compound & case & method & remark & mixing enthalpy ΔH_mix with respect to GeC and SnC in the same 2D structure [meV/atom] \\
\hline
SnGe₃C₄ & two-dimensional crystal & SCAN & doubtful: it includes the strain energy of another functional's geometry & 42.39 \\